Calculated properties

lithium iodide (LiI) (Fm-3m, #225), ε$_{biax}$ = -0.75% in the (001) plane | GW (G₀W₀@PBE) | calculated minimum direct energy gap 6.116 eV [experimental value: unstrained LiI (NaCl structure, Fm-3m): band gap 6.1 eV]